When the etch step (*O)2SiF2 + HF(g) + H2O(g) → (*O)SiF3 + *OH + H2O(g) (HF breaking the Si-O back bond, with H2O as the proton's relay; once the site has reacted with 1 HF) on a-SiO2 with a free-OH surface coverage of 1.4 groups/nm² (at the Si that starts bonded to F at 1.58, F at 1.58, O at 1.59 and O at 1.60 Å, whose 1.60 Å bond breaks, 1.45 nm² cell) is calculated with HSE06-D3(BJ)//r²SCAN+rVV10 with a ωB97M-V cluster correction (remark: not checked against measurements; a better way to the gas may need less; one patch of a glass that a learned potential made; one site of one small amorphous model; the surface is metastable, as it has a lower form), the desorption energy of the gas-phase product is 1.16 eV. When an O atom (bonded to 1 Ga and 2 Zn; 3.52 Å from the defect) at an O vacancy (charge 0; the missing O was bonded to 1 Ga and 3 Zn; nearest metals Zn at 1.6 Å, Ga at 1.6 Å, Zn at 1.8 Å, Ga at 3.0 Å and Zn at 3.0 Å) in gallium zinc oxide (amorphous, 1 Ga per 1 Zn) is calculated with r2SCAN meta-GGA (remark: such values missed their lab check; a learned potential made the glass), the ¹⁷O quadrupolar coupling constant C_Q is 4.75 MHz and the asymmetry η_Q of the quadrupole coupling tensor is 0.21.